First-principles data

compound & symmetry & system & theory & remark & result & expt. \\
\hline
MnB2 & P6/mmm & - & PBE & not the ground state & magnetic moment 0.60 Bohr magnetons per atom & saturation moment per atom 0.0833 μB (AlB2 type, bulk magnetic measurements) \\
Al$_4$CuRh & P4/mmm, #123 & P = 12 GPa & MACE-MPA-0 (machine-learned potential) & - & average volume per atom 15.3 Å³/atom & - \\
CuAu-type As$_2$GaIn & - & - & RPBE & doubtful: it includes the strain energy of another functional's geometry & energy relative to the P3m1 phase -17.95 meV/atom & - \\
HLiN$_2$O$_6$ & R32, #155 & - & PBE+D3 & - & calculated energy gap 0.00 eV & - \\
Fe3CoPt3Ni5 & Pmm2 & -0.75% biaxial strain in the (001) plane & EAM (force field) & - & E$_{strained}$ − E$_{unstrained}$ 0.553 meV/atom; average in-plane stress (tensile positive) -1.020 GPa & - \\
Na$_2$O$_3$S$_3$Ta$_2$ & R3, #146 & - & LDA & - & calculated direct band gap 1.225 eV & - \\
TiSe$_2$ (titanium(IV) selenide) & - & nanosheet & GFN1-xTB (tight binding) & - & average two-dimensional elastic modulus E$_{2D}$ 35.71 N/m & - \\
Mo$_2$NbNi$_{12}$Ta & Pmm2, #25 & -2.25% biaxial strain parallel to (001) & LDA & - & electronic density of states near the Fermi level (within about 0.4 eV) 0.645 states/eV per atom; E$_{strained}$ − E$_{unstrained}$ 17.20 meV/atom; average in-plane stress (tensile positive) -10.91 GPa & - \\
antiperovskite AlCLa$_3$ & - & (001) biaxial strain, ε$_∥$ = +3%, ε$_⊥$ = 0 & PBEsol & - & electronic density of states near the Fermi level (within about 0.2 eV) 0.792 states/eV per atom & - \\
AlGaNSb & P-6m2, #187 & - & SevenNet-0 (machine-learned potential) & - & average volume per atom 22.0 Å³/atom & - \\
Bi2InGaO6 & P-3m1 & - & SevenNet-l3i5 (machine-learned potential) & - & ΔE$_f$ -1.07 eV per atom & - \\
tetragonal BiOCl & P4/nmm & +4.5% uniaxial strain along [110], other dimensions held & MACE-MPA-0+D3(BJ) (machine-learned potential) & - & E$_{strained}$ − E$_{unstrained}$ 19.03 meV/atom; uniaxial stress σ (positive in tension) 6.850 GPa & - \\